{"formula": "Al2PTi6", "sg": "P-62m, hexagonal", "xc": "HISS", "average DOS within approximately ±0.2 eV of the Fermi level [states/eV per atom]": 0.413}
{"formula": "Ag5SbSn", "sg": "P4/mmm, tetragonal", "xc": "DFT-PBEsol", "heat of formation [eV per atom]": 0.05}